cyclo[CH(SiCl2)CHCHCHCH] adsorbed on Sc/Si-terminated ScSi(010) (axes c < a < b)
functional: rev-vdW-DF2
remark: this method missed its lab check; the program warned about an electronic state
formation energy relative to HCl(g), SiH₄(g), CH₄(g) and H₂(g): 1.77 eV

clean Ru(0001), C atom (in C3H7Cl2Si; bonded to 3 H and C) of reacted Si(nPr)Cl3 (split into C3H7Cl2Si (on Ru) and Cl (on Ru)), adsorption density 0.99 nm⁻²
functional: r2SCAN on r2SCAN+rVV10 geometries
remark: other products may be lower; the hole is probably overscreened in this small cell; a charge-transfer final state, so the main line may lie higher
final-state Bader charge of C, including the core-hole charge: -1.11 e
core-hole-induced increase in the adsorbate's Bader electron count (overestimates CT): 0.54